DFT results

m-HfO2, Na_{Hf} defect, spin state with total moment 3 μB for defect charge +2 and 2 μB for defect charge +1 / HSE06 hybrid DFT (remark: the spin is unsure; the same atoms are lower as another defect; the host also self-traps holes; such energies were too low in their lab check) / vertical photoionization energy (hole release from charge +2): 1.99 eV